DFT results

[DFT-r2SCAN] HfY2O5 (#62): phonon free energy at 50 K = 60 meV/atom, phonon free energy at 100 K = 58 meV/atom, phonon free energy at 200 K = 48 meV/atom, phonon free energy at 298 K = 29 meV/atom, phonon free energy at 600 K = -65 meV/atom, phonon free energy at 1000 K = -245 meV/atom
[r²SCAN+U] V3Ca2O8 (#12): phonon free energy at 50 K = 70 meV/atom, phonon free energy at 100 K = 69 meV/atom, phonon free energy at 200 K = 61 meV/atom, phonon free energy at 298 K = 47 meV/atom, phonon free energy at 600 K = -32 meV/atom, phonon free energy at 1000 K = -192 meV/atom
[DFT-r2SCAN] Ba4IrO6 (R-3c): phonon free energy at 50 K = 44 meV/atom, phonon free energy at 100 K = 41 meV/atom, phonon free energy at 200 K = 25 meV/atom, phonon free energy at 298 K = 0.0 meV/atom, phonon free energy at 600 K = -117 meV/atom, phonon free energy at 1000 K = -330 meV/atom
[DFT-r2SCAN] MoZnMg2N4 (#121): phonon free energy at 50 K = 75 meV/atom, phonon free energy at 100 K = 74 meV/atom, phonon free energy at 200 K = 67 meV/atom, phonon free energy at 298 K = 53 meV/atom, phonon free energy at 600 K = -23 meV/atom, phonon free energy at 1000 K = -179 meV/atom
[DFT-r2SCAN] Li2SO4·H2O (#4): phonon free energy at 50 K = 136 meV/atom, phonon free energy at 100 K = 134 meV/atom, phonon free energy at 200 K = 127 meV/atom, phonon free energy at 298 K = 115 meV/atom, phonon free energy at 600 K = 48 meV/atom, phonon free energy at 1000 K = -88 meV/atom
[r²SCAN+rVV10] AgP15 (#2): phonon free energy at 50 K = 52 meV/atom, phonon free energy at 100 K = 50 meV/atom, phonon free energy at 200 K = 37 meV/atom, phonon free energy at 298 K = 16 meV/atom, phonon free energy at 600 K = -87 meV/atom, phonon free energy at 1000 K = -280 meV/atom
[DFT-r2SCAN] AgSrF4 (#12): phonon free energy at 50 K = 40 meV/atom, phonon free energy at 100 K = 37 meV/atom, phonon free energy at 200 K = 21 meV/atom, phonon free energy at 298 K = -4 meV/atom, phonon free energy at 600 K = -123 meV/atom, phonon free energy at 1000 K = -340 meV/atom
[DFT-r2SCAN] Sc4TiN5 (I4/mmm): phonon free energy at 50 K = 72 meV/atom, phonon free energy at 100 K = 71 meV/atom, phonon free energy at 200 K = 66 meV/atom, phonon free energy at 298 K = 54 meV/atom, phonon free energy at 600 K = -18 meV/atom, phonon free energy at 1000 K = -168 meV/atom